{"formula": "ordered In0.2Al0.8Sb0.2As0.8", "sg": "Imm2", "case": "+1% biaxial strain parallel to (001)", "xc": "PBEsol", "remark": "without LO-TO splitting", "top zone-centre optical mode [cm⁻¹]": 357}
{"formula": "Ba2LaAsO6", "sg": "C2/m", "xc": "PBEsol", "computed VBM–CBM gap [eV]": 3.9}